Calculated properties

Zr2Ta2Rh in I4/mmm | DFT-HSE06 | calculated VBM–CBM gap 0.00 eV
(100)-oriented FePt2Ni surface in I-4m2, 9.3 Å film | MS-B86bl | E_vac − EF 4.83 eV
(10-10)-oriented Hf6GaP2 surface in P-62m, 12.3 Å film | DFT-PBEsol | N(E) within ~0.2 eV of EF 0.830 states/eV per atom
(001)-oriented orthorhombic TlO4Cl surface in Pnma, 3.7 Å film | HSEsol+SOC | calculated direct band gap 5.557 eV
W3Se2Te4 in P-6m2 | DFT (LDA) | calculated largest gap near EF 0.463 eV | calculated gap between the highest occupied and lowest unoccupied levels 0.463 eV
(11-20)-oriented KPrS2 surface in R-3m, 4.1 Å film | DFT-PBEsol | conduction band minimum below the vacuum level 3.19 eV
SbP in P-1, neutral antisite Sb on the P sublattice (Sb_P), 36-atom cell | r2SCAN+D3(BJ) (remark: doubtful: the cells may differ in a second way, such as a distortion that only some of them made, so their differences needn't come from the stated change) | N(E) within ~0.4 eV of EF 0.154 states/eV per atom
LaPd2Ga2 in P4/nmm | DFT-PBEsol | calculated VBM–CBM gap 0.00 eV
RbSnCl3 in P21/m, (100) surface, 5.5 Å film | DFT-HSE06 | average nearest-neighbor distance ⟨dNN⟩ 2.649 Å | film thickness (nucleus to nucleus) 3.247 Å | min. internuclear distance 2.474 Å
(101)-oriented BaScSi surface in P4/nmm, 8.0 Å film | TM | N(E) within ~0.2 eV of EF 1.010 states/eV per atom
Ti3AgAl4 in P2/m | HISS | N(E) within ~0.4 eV of EF 0.457 states/eV per atom
Nb3WMo8 in Immm | DFT-PBEsol | lowest zone-centre optic mode frequency (negative when imaginary) 144.3 cm⁻¹